{"formula": "amorphous SiO2 with a surface OH density of 4.1 nm⁻²", "case": "band of the symmetric C-H stretch of CH3 bonded to Si (2 modes per cell) at the reacting site after the step O-H* + SiMe3(NEt2) → O-SiMe2(NEt2)* + CH4, cell covering 1.5 square nanometres", "xc": "rev-vdW-DF2", "remark": "one small patch, and a learned potential made the glass; the product may have lower forms", "average length of the stretching bonds [Å]": 1.102}